{"formula": "Ba₂Ge₂AsP₃", "sg": "C2", "xc": "HSE", "distance from phosphorus to the closest atom in its first coordination shell [Å]": 2.321, "first-shell P bond distance (max.) [Å]": 2.338}